Crystal	Symmetry	System	Functional	Remark	Result
pyrite-type SiN2	-	-1% uniaxial strain along [111]	M05	-	calculated smallest direct gap 7.974 eV
ScInN2	#12	+2.4% uniaxial strain along [001]	GGA-PBEsol	-	energy relative to the unstrained cell 5.384 meV/atom; uniaxial stress, positive in tension 6.131 GPa
LiRhS2	#164	-	GGA-PBEsol	doubtful: two programs disagree under PBEsol	mean lattice thermal conductivity at 300 K 11.70 W/(m K); lattice thermal conductivity across the c axis at 300 K 16.50 W/(m K); lattice thermal conductivity along the c axis at 300 K 2.097 W/(m K); mean lattice thermal conductivity at 300 K with a single isotope of each element 11.81 W/(m K)
Au3Al	Immm	-	OFR2	-	volume 16.6 Å³/atom
L1₁-ordered PtCu	-	-	r²SCAN+SOC	-	volume 13.6 Å³/atom
ScHgZnAl	#216	-	PBEsol+SOC	-	bulk modulus 89 GPa
RbFeS2	#15	on the lattice of RbFeSe2	HSE	-	highest zone-centre vibration of the computed cell 377.2 cm⁻¹; largest spin moment on one atom 3.778 μB
Al2AsSb	P3m1	at 2 GPa	PBEsol on HSE06 bands + spin-orbit coupling	-	electron mobility at 300 K (mean over directions) 2923 cm²/(V s); electron mobility at 300 K (in the basal plane) 3215 cm²/(V s); electron mobility at 300 K (along c) 2339 cm²/(V s); hole mobility at 300 K (mean over directions) 695.0 cm²/(V s); hole mobility at 300 K (in the basal plane) 950.7 cm²/(V s); hole mobility at 300 K (along c) 183.8 cm²/(V s)
nickel perrhenate	#164	+1% biaxial strain in the (0001) plane	GGA-PBEsol	-	net moment 0.18 μB/atom
cadmium pyroantimonate	#12	-	r²SCAN	-	lowest optical phonon at the zone centre (negative if imaginary) 72.20 cm⁻¹; mean electronic relative permittivity 3.732; long-wavelength refractive index (mean over directions) 1.932
PbGe5SiC	Pmm2	-	BEEF-vdW	doubtful: it includes the strain energy of another functional's geometry	energy of formation 0.41 eV/atom
Ag2MnSiS3Se	#8	-	DSH	-	largest spin moment on one atom 4.631 μB
V6AlZn	#200	-	WC	-	density of states within about 0.2 eV of the Fermi level 1.865 states/eV per atom
Ba2HgP2	#139	-	BLYP	-	volume 38.2 Å³/atom
YV2Sn2	I4/mmm	on the lattice of YV2Ge2	r²SCAN	-	lowest optical phonon at the zone centre (negative if imaginary) 79.81 cm⁻¹
LaHBrI	#160	at 0.5 GPa	HSE06+D3	-	volume 27.4 Å³/atom